We ran ωB97M-V/SMD//B3LYP-D4 on the first transition state in the aqueous cleavage of the Ga-P bond of Ga(OH)2(H2O)-PH2 (a cluster model of GaP) by acid hydrolysis with H3O⁺ (6 further explicit waters, etchant at 1 mol/L, hydrolysis; at this point: 2 H transfers) and found that its Ga-P Wiberg bond order (bond to the leaving group) is 0.82, its intrinsic atomic orbital charge on the central Ga is 1.18 e and its intrinsic atomic orbital charge on the leaving P is 0.05 e.

We ran ωB97M-V/SMD//B3LYP-D4 on the fourth transition state in the aqueous oxidation of the Ga-P bond of Ga(OH)2(H2O)-PH2 (a cluster model of GaP) by Cl2 (3 further explicit waters, etchant at 1 mol/L, multistep oxidation; at this point: Ga-P breaks) and found that its Ga-P Wiberg bond order (bond to the leaving group) is 0.40, its intrinsic atomic orbital charge on the central Ga is 1.12 e and its intrinsic atomic orbital charge on the leaving P is 0.46 e.

We ran ωB97M-V/SMD//B3LYP-D4 on the first transition state in GaP hydrolysis in liquid water, modeled as Ga-P bond breaking in the GaCl₂(H₂O)-PH₂ cluster (3 further explicit waters, in pure water, hydrolysis; at this point: H transfer) and found that its Ga-P Wiberg bond order (bond to the leaving group) is 0.79, its intrinsic atomic orbital charge on the central Ga is 0.84 e and its intrinsic atomic orbital charge on the leaving P is 0.07 e.

We ran ωB97M-V/SMD//B3LYP-D4 on the third transition state for Ga–P bond cleavage in Ga(OH)₂(H₂O)-PH₂ (GaP cluster model) by HBr in water (3 further explicit waters, etchant at 1 mol/L, its parts already together, a path on which the metal first binds the new group; at this point: Ga-P breaks) and found that its Ga-P Wiberg bond order (bond to the leaving group) is 0.23, its intrinsic atomic orbital charge on the central Ga is 1.08 e and its intrinsic atomic orbital charge on the leaving P is 0.13 e.